Computed values

Task: estimate the transition-state theory on RPBE with r²SCAN+rVV10's prefactor result for one Ru adatom on strained Cu(110) (εxx = εyy = +1.5%) (remark: not checked against measurements; the adatom is metastable, as it's lower once it enters or rearranges the surface).
Answer: hopping rate per path in the easiest direction at 25 °C 620000 s⁻¹, hopping rate per path in the easiest direction at 100 °C 1.3e+07 s⁻¹, hopping rate per path in the easiest direction at 250 °C 4.3e+08 s⁻¹ and hopping rate per path in the easiest direction at 400 °C 2.9e+09 s⁻¹

Task: estimate the transition-state theory on PBEsol with r²SCAN+rVV10's prefactor result for an individual Sb atom on the (0001) surface of Ru (remark: the same calculation in r2SCAN+rVV10 missed its lab check on barriers).
Answer: hopping rate per path in the easiest direction at 25 °C 3.8e+09 s⁻¹, hopping rate per path in the easiest direction at 100 °C 1.3e+10 s⁻¹ and hopping rate per path in the easiest direction at 250 °C 5.4e+10 s⁻¹